* monoclinic BaTi$_{5}$O$_{11}$ (P2$_{1}$/c, monoclinic): DFT-HSE06 computed E$_{gap}$ 4.29 eV